Calculated properties

crystal & method & remark & energy required to break the bond at T = 0 K [eV] \\
\hline
reaction MnCl(CO)$_{3}$(g) → MnCl(CO)$_{2}$(g) + CO(g) & B2GP-PLYP-D3(BJ)//ωB97X-D3(BJ) & not checked against measurements; spin-contaminated & 1.79 \\
dissociation of TaCl$_{4}$ into TaCl$_{3}$ and Cl in the gas phase & ωB97M-V//ωB97X-D3(BJ) & not checked against measurements; a ground state's spin is unsure; spin-contaminated & 4.27 \\
dissociation of BCl$_{2}$(O$_{2}$CH) into BCl(O$_{2}$CH) and Cl in the gas phase & ωB97M-V//ωB97X-D3(BJ) & not checked against measurements & 4.41 \\
dissociation of CF$_{2}$ClI into CF$_{2}$Cl and I in the gas phase & CCSD(T)//ωB97X-D3(BJ) & not checked against measurements & 2.05 \\
reaction YCl$_{2}$(SH)(g) → YCl$_{2}$(g) + SH(g) & ωB97M-V//ωB97X-D3(BJ) & not checked against measurements & 4.06 \\
reaction In(NH$_{2}$)$_{2}$(g) → In(NH$_{2}$)(g) + NH$_{2}$(g) & PBE0-D3(BJ)//ωB97X-D3(BJ) & not checked against measurements & 1.21 \\
the gas-phase dissociation MoH(CO)3 → Mo(CO)3 + H & PBE0-D3(BJ)//ωB97X-D3(BJ) & not checked against measurements & 1.66 \\
gas-phase dissociation Ge(NHMe)(NEtMe) → Ge(NHMe) + NEtMe & ωB97M-V//ωB97X-D3(BJ) & not checked against measurements & 3.00 \\